Computed values

We ran r2SCAN+rVV10 on the ligand transfer F* + Al(CH3)3 → CH3* + AlF(CH3)2, which hands CH3 to a top Sn atom (originally bonded to 6 F) on SnF4(001) (1.65 nm² cell) and found that its new carbon–tin bond length in the product is 2.10 Å.